r2SCAN+SOC gives trigonal Au₂Pt₃ (P-3m1) a formation energy of 0.05 eV/atom.
BEEF-vdW predicts that monoclinic ScBi₂O₄F (C2/m) has a formation energy of -2.18 eV/atom.